Computed values

r2SCAN meta-GGA predicts that RaPb₂TeSe₂ (space group Cmcm) has an optical dielectric constant calculated with r2SCAN of 10.56.
r2SCAN meta-GGA predicts that ordered CaSe₀.₅S₀.₅ (space group P-6m2) has an optical dielectric constant calculated with r2SCAN of 4.81.
r2SCAN meta-GGA gives As₂O₅ (arsenic anhydride) (space group C2/c) an optical dielectric constant calculated with r2SCAN of 3.70.
r2SCAN meta-GGA predicts that WS₂ (tungsten(IV) sulfide) (space group P31m) has an optical dielectric constant calculated with r2SCAN of 17.66. As measured, WS2 (3R, R3m) has an electronic permittivity of 6.8 (along c, 77 K, derived from reflectance at 0.83 um, liquid-nitrogen temperature).
r2SCAN meta-GGA gives Zn2InAsSe2 (space group Imm2) an optical dielectric constant calculated with r2SCAN of 8.04.
r2SCAN meta-GGA gives ordered Cs₀.₂₅Na₀.₇₅Li₃GeO₄ (space group I4/m) an optical dielectric constant calculated with r2SCAN of 2.79.
r2SCAN meta-GGA predicts that NaGaSe2 (space group I-42d) has an optical dielectric constant calculated with r2SCAN of 4.98.
r2SCAN meta-GGA predicts that KTmZrSe₄ (space group P2/c) has an optical dielectric constant calculated with r2SCAN of 5.95.
r2SCAN meta-GGA predicts that NaBa4Lu3H6O6 (space group R-3) has an optical dielectric constant calculated with r2SCAN of 3.74.
r2SCAN meta-GGA predicts that BiCuO₂ (space group C2/c) has an optical dielectric constant calculated with r2SCAN of 5.48.
r2SCAN meta-GGA predicts that ordered Cs₂Li₂CuGaSe₂.₅S₁.₅ (space group P1) has an optical dielectric constant calculated with r2SCAN of 4.61.
r2SCAN meta-GGA predicts that BiBO₃ (bismuth orthoborate) (space group P2₁3) has an optical dielectric constant calculated with r2SCAN of 4.06.
r2SCAN meta-GGA predicts that LiAsTeO6 (space group P42nm) has an optical dielectric constant calculated with r2SCAN of 4.23.
r2SCAN meta-GGA predicts that ordered Mg₀.₈Cd₀.₂Te (space group I-4) has an optical dielectric constant calculated with r2SCAN of 5.35.
r2SCAN meta-GGA gives Ca₂Cd₂P₂Se (space group R-3m) an optical dielectric constant calculated with r2SCAN of 7.96.
r2SCAN meta-GGA gives Ti4WO11 (space group P21/m) an optical dielectric constant calculated with r2SCAN of 5.73.